DFT results

When PCl3 adsorbed on OH-terminated amorphous Al2O3 (7.2 OH nm⁻²) (1.11 nm² cell) is calculated with r2SCAN+rVV10 (remark: includes a surface proton's move; one patch of a glass that a learned potential made; the slab has a lower form), the nearest-neighbor distance from the molecule's P to surface O is 2.01 Å, the nearest-neighbor distance from the molecule's Cl to surface H is 2.12 Å, the nearest-neighbor distance from the molecule's P to surface H is 2.51 Å, the maximum P-Cl bond strain in the molecule on adsorption is 17 % and the total Bader charge of the adsorbed molecule is -0.10 e.